Computed values

Q: What does GGA-PBEsol give for TaPtZn2(110) (P4mm) (8.0-Å-thick slab)?
A: The electronic density of states near the Fermi level (within about 0.2 eV) is 0.529 states/eV per atom.

Q: What does r²SCAN give for Fe2AgS3(010) (P2_1/c) (9.2-Å-thick slab) (remark: doubtful: it includes the strain energy of another functional's geometry)?
A: The surface energy per unit area is 0.28 J/m².

Task: estimate the SevenNet-l3i5 (machine-learned potential) result for Sn2Ni4SeS5 (Cm) (remark: doubtful: it relaxed to a cell whose proportions differ from the given one's by over 8%).
Answer: formation enthalpy -0.35 eV/atom

Q: What does r2SCAN+rVV10 give for molybdenum replacing tungsten (Mo_W) (site 2 of 2) in TaNbW2Se8 (P3m1) (substituted fraction x = 1/8) (remark: doubtful: the cells may differ in a second way, such as a distortion that only some of them made, so their differences needn't come from the stated change)?
A: The electronic density of states near the Fermi level (within about 0.4 eV) is 0.353 states/eV per atom.

Q: What does HSE06 give for cadmium replacing gallium (Cd_Ga) (site 3 of 3) in Ga3AlNAs3 (Pmm2) (substituted fraction x = 1/12)?
A: The substitution energy E_sub is 0.99 eV.

Q: What does vdW-DF2 give for a neutral aluminum-site vacancy (V_Al) in Ga2AlPSb2 (I-4m2) (calculated in a cell of 30 atoms)?
A: The theoretical energy gap between occupied and unoccupied states is 0.000 eV.

Q: What does GGA-PBEsol give for the (001) surface of CsO3 (P21/c) (3.9 Å film)?
A: The mean distance to the closest neighbouring atom is 1.754 Å, the z_max − z_min of the slab's atomic positions is 2.108 Å and the shortest interatomic distance is 1.347 Å.

Q: What does TASK give for a two-dimensional (2D) nanosheet of PoSbBr (P3m1) (1 ML) (remark: doubtful)?
A: The E_vac − E_CBM is 4.72 eV.

Q: What does PET-MAD-S 1.6 (machine-learned potential) give for Zn2SiF8 (C2/m)?
A: The G_VRH is 28.45 GPa, the VRH-averaged elastic modulus E is 76.20 GPa, the isotropic Poisson ratio (VRH) is 0.339, the longitudinal sound velocity vl (polycrystalline) is 5.181 km/s, the transverse elastic wave velocity in the polycrystal is 2.555 km/s and the Debye temperature from elastic wave velocities is 386.7 K.

Q: What does r2SCAN+rVV10 give for the (110) surface of Co3Ga2Al (P4/mmm) (4.0 Å film)?
A: The workfunction is 4.62 eV.

Task: estimate the BLYP result for mercury replacing aluminum (Hg_Al) in CoAlF6 (R-3) (substituted fraction x = 1/4).
Answer: electronic density of states near the Fermi level (within about 0.4 eV) 0.462 states/eV per atom, spin polarisation near the Fermi level -68.86 % and maximum local spin moment 3.187 Bohr magnetons

Q: What does HISS give for CsBeF3(001) (P2_12_12_1) (12.9-Å-thick slab)?
A: The E_vac − E_CBM is 0.41 eV.

Task: estimate the r2SCAN+D3(BJ)+SOC result for the (11-20) surface of SrCuGe (P-6m2) (12.5 Å film) (remark: doubtful: it includes the strain energy of another functional's geometry).
Answer: surface energy per unit area 1.15 J/m²

Q: What does GGA-PBEsol give for Pb4Cd2Sn2AsTe7 (P1) (two solute atoms near each other)?
A: The shortest As–As distance is 4.141 Å.

Q: What does HISS+SOC give for a (110) film of LaYInGa (about 8 Å thick, with Sn for the outermost In)?
A: The workfunction is 3.74 eV.

Q: What does r²SCAN give for silicon replacing gallium (Si_Ga) (site 1 of 2) in MnRu4FeGa2 (P4/mmm) (substituted fraction x = 1/8) (remark: doubtful: the average over energy may be far from the value at the Fermi level itself, and can even change the other way)?
A: The spin polarisation near the Fermi level is 64.59 %.

Task: estimate the r²SCAN result for Si4C3Ge(110) (Pmc2_1) (8.6-Å-thick slab).
Answer: E_vac − E_VBM 5.45 eV

Task: estimate the r2SCAN+SOC result for the (10-10) surface of Sc4PtCu2Ga (R-3m) (5.3 Å film).
Answer: electronic density of states near the Fermi level (within about 0.2 eV) 0.778 states/eV per atom

Task: estimate the GGA-PBEsol result for a neutral Co-on-Ir antisite (site 1 of 3) in Mo2Ir3Co3 (Pm) (32-atom cell, from the pure elements).
Answer: ΔEf 0.51 eV

Task: estimate the GGA-PBEsol result for a neutral lanthanum interstitial (La_i) in La2Co2Si (R-3m) (calculated in a cell of 35 atoms).
Answer: electronic density of states near the Fermi level (within about 0.4 eV) 1.028 states/eV per atom

Task: estimate the r²SCAN result for cobalt replacing germanium (Co_Ge) (8-fold site) in Ca5Ge3O (Fmmm) (substituted fraction x = 1/12).
Answer: electronic density of states near the Fermi level (within about 0.4 eV) 0.450 states/eV per atom, spin polarisation near the Fermi level -2.66 %, net spin magnetic moment per cell 4.789 Bohr magnetons and maximum local spin moment 2.042 Bohr magnetons

Task: estimate the optPBE-vdW result for Ta2Ru3Pd3 (Pmmm).
Answer: electronic density of states near the Fermi level (within about 0.4 eV) 0.776 states/eV per atom

Q: What does HSE12 give for CaHe2ZrF6 (Fm-3m)?
A: The theoretical minimum direct energy gap is 9.990 eV.

Q: What does LDA give for a neutral oxygen interstitial (O_i) in Na2ZnGeO4 (Pc) (supercell size: 32 atoms, reference: pure elements) (remark: doubtful: it includes the strain energy of another functional's geometry)?
A: The ΔEf is 0.97 eV.

Q: What does r²SCAN give for tantalum replacing tungsten (Ta_W) in triclinic CuWO4 (substituted fraction x = 1/4) (remark: not the ground state)?
A: The maximum local spin moment is 0.699 Bohr magnetons.

Task: estimate the HSE06 result for La2MnRh4Ge3 (P-4m2) (remark: not the ground state).
Answer: electronic density of states near the Fermi level (within about 0.4 eV) 0.432 states/eV per atom, spin polarisation near the Fermi level -0.51 % and maximum local spin moment 4.265 Bohr magnetons

Q: What does GGA-PBEsol give for Cd4MgZnS6 (P1)?
A: The electron effective mass is 0.15 m0.

Task: estimate the DD-r2SCANH result for Hf3ZrO8 (C2/m).
Answer: theoretical largest spacing between adjacent energy levels near the Fermi level 6.393 eV and theoretical energy gap between occupied and unoccupied states 6.393 eV

Task: estimate the HSE06+D3(BJ) result for I substituting for Te (site 3 of 4) in InGa5Te4S2 (Cm) (8.33% I).
Answer: theoretical largest spacing between adjacent energy levels near the Fermi level 0.956 eV and theoretical energy gap between occupied and unoccupied states 0.000 eV

Q: What does r2SCAN+SOC give for antimony replacing tungsten (Sb_W) in WGe2 (I4/mmm) (substituted fraction x = 1/9)?
A: The substitution energy E_sub is 4.19 eV.

Q: What does r²SCAN give for the (100) surface of BaIrNiSi2 (I-4m2) (4.0 Å film)?
A: The workfunction is 4.28 eV.

Q: What does r²SCAN give for HfZrCu6(11-20) (R-3) (7.4-Å-thick slab)?
A: The electronic density of states near the Fermi level (within about 0.2 eV) is 0.478 states/eV per atom.